crystal	symmetry	system	functional	result
CsCl-type CaHg	Pm-3m	(221) surface	r²SCAN+rVV10	E_surf 0.91 J/m2
BeMgSi₂P₄	I4̄, tetragonal	point defect Co_Si	r²SCAN, against HSE06's band edges	donor depth below Ec 1.49 eV; acceptor charge transition level referenced to the VBM 1.38 eV; distance of the deepest charge transition level from the closer band edge 0.60 eV; defect PL peak position 1.21 eV; classical energy barrier to non-radiative capture at the defect 2.18 eV
Zr₃₁SiN₃₂	Pm3̄m, cubic	-	DFT-r2SCAN	mean atomic volume 12.0 Å3/atom
Al₂Cu₃Pt₃ (112)	Pmmm, orthorhombic	-	DFT-r2SCAN	meta-GGA (r2SCAN) adsorption energy for *H -0.53 eV; CO adsorption energy (r2SCAN) -1.39 eV; atomic hydrogen adsorption energy minus CO adsorption energy from the r²SCAN meta-GGA 0.86 eV